Crystal  Space group  Case  Theory  Remark  Result
Ti8AlSb2(110) surface  No. 12  slab thickness = 11.8 Å  GGA-PBEsol  -  density of states within about 0.2 eV of the Fermi level 1.266 states/eV per atom
MgZrPtPd  F-43m  Zn substituting for Mg, 1 in 8  HSEsol  -  density of states within about 0.4 eV of the Fermi level 0.478 states/eV per atom
AuSnAs(11-20) surface  No. 156  slab thickness = 9.8 Å  GGA-PBEsol  -  density of states within about 0.2 eV of the Fermi level 0.561 states/eV per atom
KNO2(001) surface  No. 14  slab thickness = 6.7 Å  HSE  -  ionization energy 6.23 eV
V2RhGa(100) surface  No. 139  slab thickness = 10.3 Å  HSE  -  density of states within about 0.2 eV of the Fermi level 0.494 states/eV per atom
Cu3BiS4  No. 121  neutral interstitial hydrogen atom, 32 atoms per supercell  r²SCAN  -  largest shift of a host atom 0.551 Å
Y5P4S  I4/m  -  HSE  -  density of states within about 0.2 eV of the Fermi level 0.158 states/eV per atom
ScNi2In  Fm-3m  -  HISS  -  density of states within about 0.4 eV of the Fermi level 0.423 states/eV per atom
In5GaP4As2  No. 156  neutral arsenic interstitial, relative to the pure elements, supercell of 36 atoms  r²SCAN  -  defect formation energy 2.33 eV
PbTi2O5  No. 59  -  SevenNet-l3i5 (machine-learned potential)  -  bulk modulus 57 GPa
TiNi12Sb3  No. 123  gold incorporated on the nickel sublattice (site 2 of 5), 8.33% Au substitution  DFT-LDA  -  density of states within about 0.4 eV of the Fermi level 0.753 states/eV per atom
Ba2InO4  No. 139  -  SevenNet-l3i5 (machine-learned potential)  -  lowest optical phonon at the zone centre (negative if imaginary) 65.04 cm⁻¹
HgZn2S3  No. 4  bismuth incorporated on the mercury sublattice, 1-in-4 replacement  PET-OMAD-S+D3(BJ) (machine-learned potential)  -  substitution energy 0.65 eV
InGa2Sn(101) surface  No. 129  slab thickness = 12.3 Å  r2SCAN-L  -  work function 4.06 eV
Sr2Bi2O5  No. 11  germanium incorporated on the bismuth sublattice (site 2 of 2), 1-in-8 replacement  optPBE-vdW  doubtful: it includes the strain energy of another functional's geometry  substitution energy -0.42 eV
Sc2ZrGaN  No. 123  neutral zirconium interstitial, 30 atoms per supercell  optB86b-vdW  -  density of states within about 0.4 eV of the Fermi level 0.559 states/eV per atom
SnHgSe2  No. 160  -  HLE17  doubtful  hole mass (harmonic mean over directions) 2.399 m_e
FePd2Zn  P4/mmm  (110) surface, 7.8 Å film  r²SCAN  -  density of states within about 0.2 eV of the Fermi level 0.504 states/eV per atom; spin polarisation near the Fermi level -61.58 %; largest spin moment on one atom 3.342 μB
La2Y3(0001) surface  No. 166  slab thickness = 14.5 Å  vdW-DF2  -  work function 2.50 eV
HfVS2Se2  C2/m  sheet, 1 layer  rVV10  -  energy of formation -1.01 eV/atom
Rh2Ni3  No. 166  -  SevenNet-l3i5 (machine-learned potential)  -  elastic constant C44 64.98 GPa; Poisson's ratio (Hill average) 0.342; longitudinal speed of sound in a polycrystal 5.622 km/s; transverse speed of sound in a polycrystal 2.757 km/s; elastic Debye temperature 398.2 K
Mg4NiCu  P4/mcc  (101) surface, 4.0 Å film  MACE-MPA-0 (machine-learned potential)  -  surface energy 0.90 J/m2
Mo4ReS9Te  Cm  -  DFT-LDA  -  net moment 0.00 μB/atom
Ba3NiO4  No. 167  sulfur incorporated on the oxygen sublattice (next to 6 Ba), 1-in-16 replacement  r2SCAN+rVV10  doubtful: it includes the strain energy of another functional's geometry  substitution energy 2.02 eV
Ba2Sr3Pd  No. 71  -  GGA-PBEsol  -  bulk modulus 14 GPa
NaZr2TiF11  No. 12  neutral interstitial oxygen atom, 30 atoms per supercell  SOGGA  -  theoretical widest gap near the Fermi level 4.131 eV; theoretical gap between filled and empty levels 0.114 eV
HfTaC2  No. 166  -  WC  -  density of states within about 0.4 eV of the Fermi level 0.273 states/eV per atom
Ti4CoPt3Si4  No. 6  neutral titanium-on-platinum antisite defect (site 3 of 3), relative to the pure elements, supercell of 24 atoms  HSE  doubtful: it includes the strain energy of another functional's geometry  defect formation energy 1.58 eV
Ba2Cu4SnGe3  No. 21  bismuth incorporated on the germanium sublattice (4-fold site), 1-in-9 replacement  GGA-PBEsol  -  substitution energy 0.08 eV
NbTeSeI2  No. 12  -  TASK  -  hole mass (harmonic mean over directions) 1.357 m_e
TiMo2TaSe8  No. 25  bismuth incorporated on the molybdenum sublattice (site 2 of 2), 1-in-8 replacement  MS-PBEl  -  density of states within about 0.4 eV of the Fermi level 0.471 states/eV per atom
HfZrAg  P4/nmm  (100) surface, 7.7 Å film  GGA-PBEsol  -  work function 3.54 eV